We ran DFT (PBE) on a (110)-oriented surface of ZnAgMg₂ in Fm3̄m (14.1 Å thin film) and found that its E_surf is 0.74 J/m^2.